Simulation summary

tetragonal Li₅PTe in P4/mmm, No. 123 by HSE06 => volume 16.9 Å³ per atom
BeCdHgS3 in P3m1 by PBEsol => volume 21.3 Å³ per atom